## ordered BaTe0.5Se0.5 [P4/mmm]
PBEsol0 results
remark: doubtful: it includes the strain energy of another functional's geometry
E_mix (ref. BaTe and BaSe, both Pm-3m): 36.53 meV atom⁻¹